Calculated properties

Crystal & Symmetry & System & Theory & ⁶⁹Ga quadrupole coupling constant [MHz] & N↑ − N↓ in the atom's Voronoi cell [electrons] \\
\hline
wurtzite GaN & P63mc & As on N's site next to a vacancy of N, charge 0, spin 1/2, about Cs symmetry, nucleus: Ga with 2 N at 1.96 to 1.97 Å, 1 As at 2.31 Å and 1 Ga at 2.61 Å, 3.15 Å from the atom with the most spin & r2SCAN on HSE06 geometries & 13.7 & 0.140 \\
beta-Ga2O3 & C2/m & Ni on Ga's site, charge -1, spin 1, on the Ga site with 6 O at a mean 2.00 Å, about Cs symmetry, nucleus: Ga with 4 O at 1.80 to 1.88 Å, 3.35 Å from the atom with the most spin, mean of 2 alike & PBEsol on HSE06 geometries & 18.9 & 0.005 \\